DFT results

Crystal, Case, Functional, Remark, "log10 of the net rate per site in s⁻¹ at 150 °C, ignoring competing reactions", "log10 of the net rate per site in s⁻¹ at 250 °C, ignoring competing reactions", "log10 of the net rate per site in s⁻¹ at 350 °C, ignoring competing reactions"
amorphous SiO₂ with 4.1×10¹⁴ OH/cm², "reaction [C5H9O2]* + Ru(EtCp)2 → EtCp* + [C5H9O2]Ru(EtCp) (Ru(EtCp)2 = bis(ethylcyclopentadienyl)ruthenium) at a full inhibitor layer of pivalic acid (bound by tBuCOOH + OH* → C5H9O2* + H2O; 2.8 per nm²), less one molecule per cell,, 1.45 nm² supercell, gas pressure 10 Pa", transition-state theory on rev-vdW-DF2//r2SCAN+rVV10, "not checked against measurements; from a constrained structure, not a true saddle; one patch of a glass that a learned potential made; the final products' energy is unknown; the slab has a lower form; with estimated vibrations", -55.1, -45.3, -38.5